Hf2WC3 (#139) by MACE-MPA-0 (machine-learned potential) -> G_H 209.2 GPa, E_VRH 518.1 GPa, single-crystal elastic constant C11 611.0 GPa, single-crystal elastic constant C12 214.6 GPa, single-crystal elastic constant C13 156.2 GPa, single-crystal elastic constant C33 692.6 GPa
CuAl5 (R-3c) by MACE-MPA-0 (machine-learned potential) -> G_H 17.73 GPa, E_VRH 49.56 GPa, single-crystal elastic constant C11 113.9 GPa, single-crystal elastic constant C12 74.02 GPa, single-crystal elastic constant C13 62.53 GPa, single-crystal elastic constant C33 103.7 GPa
Ba2InSbO6 (#123) by MACE-MPA-0+D3(BJ) (machine-learned potential) -> G_H 76.68 GPa, E_VRH 189.3 GPa, single-crystal elastic constant C11 246.7 GPa, single-crystal elastic constant C12 73.23 GPa, single-crystal elastic constant C13 60.94 GPa, single-crystal elastic constant C33 194.2 GPa
rock-salt indium mononitride, in the HfN lattice by MACE-MPA-0 (machine-learned potential) -> G_H 135.3 GPa, E_VRH 353.6 GPa, single-crystal elastic constant C11 496.4 GPa, single-crystal elastic constant C12 209.1 GPa, single-crystal elastic constant C44 129.9 GPa, VRH Poisson's ratio 0.307
cubic lead(II) titanate by DFT-PBE -> G_H 91.02 GPa, E_VRH 232.2 GPa, single-crystal elastic constant C11 282.5 GPa, single-crystal elastic constant C12 117.5 GPa, single-crystal elastic constant C44 97.16 GPa; vs observed: C11 = 234 GPa (cubic paraelectric, 783 K), C44 = 62 GPa (cubic paraelectric, 783 K); PbTiO3 (P4mm): Young's modulus = 81 GPa (298 K)
Ni2GeSi (P21/m) by SevenNet-0 (machine-learned potential) -> G_H 34.62 GPa, E_VRH 96.35 GPa, VRH Poisson's ratio 0.392, speed of sound (longitudinal, polycrystalline) 5.262 km s⁻¹, transverse elastic wave velocity in the polycrystal 2.220 km s⁻¹, θ_D from elastic constants 318.7 K
wurtzite indium monophosphide by PBE+D3(BJ) -> G_H 30.49 GPa, E_VRH 79.05 GPa, single-crystal elastic constant C11 108.7 GPa, single-crystal elastic constant C12 47.98 GPa, single-crystal elastic constant C13 35.42 GPa; vs observed: InP (F-43m): Young's modulus = 89 GPa; InP (zincblende, F-43m): shear modulus = 36.5 GPa (isotropic polycrystal average)
aluminum monophosphide (#187) by SevenNet-l3i5 (machine-learned potential) -> G_H 34.09 GPa, E_VRH 93.12 GPa, E − E_ZB 466.4 meV per atom, VRH Poisson's ratio 0.366, speed of sound (longitudinal, polycrystalline) 7.464 km s⁻¹, transverse elastic wave velocity in the polycrystal 3.435 km s⁻¹
Sr2ZrPbO6 (#99) by SevenNet-0 (machine-learned potential) -> G_H 35.75 GPa, E_VRH 96.27 GPa, energy relative to the Amm2 phase -4.22 meV per atom, VRH Poisson's ratio 0.346, speed of sound (longitudinal, polycrystalline) 4.983 km s⁻¹, transverse elastic wave velocity in the polycrystal 2.416 km s⁻¹
Ge3Sn (P-6m2) by DFT-PBEsol -> G_H 35.99 GPa, E_VRH 89.88 GPa, single-crystal elastic constant C11 109.9 GPa, single-crystal elastic constant C12 39.00 GPa, single-crystal elastic constant C13 27.62 GPa, single-crystal elastic constant C33 128.5 GPa
Al4In4Sb5As3 (P3m1) by PET-OMat-S (machine-learned potential) -> G_H 22.49 GPa, E_VRH 58.05 GPa, single-crystal elastic constant C11 76.38 GPa, single-crystal elastic constant C12 33.30 GPa, single-crystal elastic constant C13 26.22 GPa, single-crystal elastic constant C33 91.51 GPa
CuPt-ordered AlGaAs2 by PET-OMat-S (machine-learned potential) -> G_H 39.63 GPa, E_VRH 98.29 GPa, energy relative to the Pmn21 phase -4.25 meV per atom
AuGaAsCl (#24) by DFT-PBE -> G_H 13.57 GPa, E_VRH 35.33 GPa, VRH Poisson's ratio 0.301, speed of sound (longitudinal, polycrystalline) 2.919 km s⁻¹, transverse elastic wave velocity in the polycrystal 1.556 km s⁻¹
Au2ZnSnTe4 (#121) by MACE-MPA-0 (machine-learned potential) -> G_H 9.56 GPa, E_VRH 26.55 GPa, single-crystal elastic constant C11 46.81 GPa, single-crystal elastic constant C12 36.42 GPa, single-crystal elastic constant C13 35.46 GPa, single-crystal elastic constant C33 48.44 GPa
Zn5S3SeTe (R3m) by Stillinger-Weber (force field) -> G_H 36.27 GPa, E_VRH 96.93 GPa, single-crystal elastic constant C11 167.5 GPa, single-crystal elastic constant C12 84.30 GPa, single-crystal elastic constant C13 65.17 GPa, single-crystal elastic constant C33 134.0 GPa
YScNi2Ga10 (Pmmm) by MACE-MPA-0 (machine-learned potential) -> G_H 48.58 GPa, E_VRH 123.0 GPa, VRH Poisson's ratio 0.266, speed of sound (longitudinal, polycrystalline) 4.817 km s⁻¹, transverse elastic wave velocity in the polycrystal 2.718 km s⁻¹, θ_D from elastic constants 349.4 K